Computed values

intermetallic Pd$_{6}$AuBi (P4/mmm) by r²SCAN → electrons per atom (filled shells, Pd 4d) 9.4, band centre from the Fermi level (filled shells, Pd 4d) -2.35 eV, electrons per atom (filled shells, Au 5d) 9.7, band centre from the Fermi level (filled shells, Au 5d) -4.01 eV, electrons per atom (filled shells, Bi 6s) 1.7, band centre from the Fermi level (filled shells, Bi 6s) -11.19 eV
AgIn5Te4Se4 (P-42m) by r²SCAN+rVV10 → band centre from the valence band top (filled shells, Te 5s) -10.96 eV, electrons per atom (filled shells, Te 5p) 4.4, band centre from the valence band top (filled shells, Te 5p) -2.38 eV, electrons per atom (filled shells, Se 4p) 4.5, band centre from the valence band top (filled shells, Se 4p) -3.34 eV
SnSiSe4 (P-42c) by r²SCAN + spin-orbit coupling → valence spin splitting 30 meV, conduction spin splitting 0.00 meV
zirconium tin antimonide (Zr$_{2}$SnSb$_{2}$) (P4/mbm) by r²SCAN → electrons per atom (filled shells, Zr 4d) 3.2, band centre from the Fermi level (filled shells, Zr 4d) -2.25 eV, electrons per atom (filled shells, Sn 5s) 1.5, band centre from the Fermi level (filled shells, Sn 5s) -7.34 eV, electrons per atom (filled shells, Sn 5p) 2.5, band centre from the Fermi level (filled shells, Sn 5p) -2.60 eV
Mn$_{2}$FeV$_{3}$(PO$_{4}$)$_{6}$ (P1) by r²SCAN+U → net moment 0.00 μB per atom
Cl (Cmce) by r²SCAN+rVV10 shifted to the HSE06 gap → onset of direct absorption at 1 per μm 4.10 eV, calculated onset above band gap 0.30 eV, onset of direct absorption at 10 per μm 4.25 eV, direct absorption at 589 nm 0.00 per μm, efficiency of an ideal solar cell 0.5 μm thick by direct absorption 0.0 %
lanthanum gallium silicide (La$_{12}$GaSi$_{5}$) (Immm) by r²SCAN → resistivity times mean free path along worst axis 53.8 ×10⁻¹⁶ Ω m²
Ba7RhAu3 (Cm) by r²SCAN → calculated band gap with spin-orbit coupling 0.00 eV